Computed values

- P-for-Ni substitution at the coincidence-site-lattice interface of NiAl(110) with O-terminated α-quartz SiO2(0001), most stable site, one solute atom per 1.74 nm², matched at 15:8 surface cells, rotated by 30°, SiO2 strained by 2.9% and 0.8%: r2SCAN (remark: an idealized interface, with no sites tried inside the SiO2; the partner has distorted) shortest P-Ni distance from the solute 2.29 Å, shortest P-Al distance from the solute 2.69 Å, q_Bader of the P solute -0.78 e, Voronoi volume VV of solute P 15.0 Å3
- amorphous indium gallium zinc oxide with an atomic ratio of In:Ga:Zn = 1:3:2, O atom (bonded to 3 Ga; 3.05 Å from the defect) at an O vacancy (charge 0; the missing O was bonded to 2 In and 1 Ga; nearest metals Ga at 1.6 Å, In at 1.7 Å, In at 2.2 Å, Zn at 2.7 Å and Ga at 2.7 Å): r2SCAN (remark: such values missed their lab check; a learned potential made the glass) ¹⁷O quadrupolar coupling constant C_Q 4.92 MHz, asymmetry parameter of the nuclear quadrupole interaction 0.02
- the gas-phase ion-pair formation e⁻ + C5Me5H → C10H15⁺ (SMILES [CH2]C1=C(C)C(C)C(C)=C1C) + H⁻ + e⁻, parent molecule: pentamethylcyclopentadiene: r2SCAN-D4//ωB97X-D3(BJ) (remark: not checked against measurements) thermodynamic threshold (T = 0 K) 9.41 eV
- an extra Mn atom in amorphous SiO2, charge 0, mean over cells: r2SCAN (remark: not checked against measurements; a learned potential made the glass) ΔE‡ for 10 Å migration from the lowest-energy site 1.95 eV